Calculated properties

trigonal K2CdSnBi2 in P3m1 was studied in optB86b-vdW, where its ΔEf equals -0.23 eV/atom. Within N12, cubic K2LiYI6 in Fm-3m is found to have a ΔEf of -1.28 eV/atom. rhombohedral SrCaNCl in R-3m was studied in r2SCAN, where its ΔEf equals -1.74 eV/atom. In the lab, MgMoO4 (C2/m) shows a formation enthalpy of -1400.8 kJ/mol (298 K). Within WC, wolframite-type MgMoO4 in P2/c is found to have a ΔEf of -2.51 eV/atom. tetragonal LuBiO2I2 in P4mm was studied in optB88-vdW, where its ΔEf equals -2.17 eV/atom. rhombohedral Ca2Y4SO7 in R3m was studied in SevenNet-0 (machine-learned potential), where its ΔEf equals -3.19 eV/atom. cubic CaY2O4 in Fd-3m was studied in LDA (remark: doubtful: it includes the strain energy of another functional's geometry), where its ΔEf equals -3.71 eV/atom. Within HSE06, rhombohedral BeHgMg2S4 in R3m is found to have a ΔEf of -1.05 eV/atom. Within r2SCAN, hexagonal Ti3ZrC4 in P-6m2 is found to have a ΔEf of -0.85 eV/atom. tetragonal MgZnSSe in P4/mmm was studied in RPA@r2SCAN, where its ΔEf equals -1.17 eV/atom. hexagonal WRu3Co2 in P-6m2 was studied in SevenNet-0 (machine-learned potential), where its ΔEf equals 0.11 eV/atom. hexagonal MgZr3 in P-6m2 was studied in LDA, where its ΔEf equals 0.04 eV/atom.